Q: What does EAM (force field) give for AgCuAl2 (P-6m2, #187) (-1% (0001) biaxial strain) (remark: doubtful: it relaxed to a cell whose proportions differ from the given one's by over 8%)?
A: The strain energy Es is 1.931 meV per atom and the average of the two in-plane principal stresses (tension taken as positive) is -2.010 GPa.

Task: estimate the EAM (force field) result for MoCo (R-3m) (-1.5% biaxial strain in the (0001) plane).
Answer: strain energy Es 5.013 meV per atom and average of the two in-plane principal stresses (tension taken as positive) -3.990 GPa

Task: estimate the PET-OMat-S (machine-learned potential) result for Ru2PtNi (P4/mmm) (+2.4% uniaxial strain along [100], other dimensions held).
Answer: strain energy Es 8.807 meV per atom and tension-positive uniaxial stress 8.409 GPa

Q: What does GGA-PBE give for ordered Ge0.25Si0.75 (Pm, #6) (-3% (001) biaxial strain) (remark: doubtful)?
A: The strain energy Es is 25.08 meV per atom.

Task: estimate the rigid-ion Morse (force field) result for ordered Mg0.5Zn0.5O (R-3m, #166) (+0.75% (0001) biaxial strain).
Answer: strain energy Es 1.180 meV per atom and average of the two in-plane principal stresses (tension taken as positive) 2.682 GPa

Task: estimate the GGA-PBEsol result for ordered In0.2Ga0.8P0.8Sb0.2 (R3m, #160) (under uniaxial strain of +1% in the [0001] direction, other dimensions fixed).
Answer: strain energy Es 0.912 meV per atom and tension-positive uniaxial stress 1.421 GPa

Q: What does PBEsol+D3(BJ) give for clinocervantite (SbO2) (uniaxial [001] strain of +1.6%)?
A: The strain energy Es is 1.551 meV per atom and the tension-positive uniaxial stress is 2.446 GPa.

Q: What does PET-OMat-S (machine-learned potential) give for Ag5Pb2O6 (P-31m) (-2.4% uniaxial strain along [0001])?
A: The strain energy Es is 3.262 meV per atom and the tension-positive uniaxial stress is -2.705 GPa.